Simulation summary

formula & system & functional & remark & NQCC C_Q for ¹⁷O [MHz] \\
\hline
InGaZnO$_{4}$ quenched into the amorphous state at 3 K ps⁻¹ & O atom (bonded to 3 In and 1 Zn at 1.99 to 2.21 Å), defect-free, quenched sample 2 & r²SCAN with semicore states & such values missed their lab check; a learned potential made the glass & -1.78 \\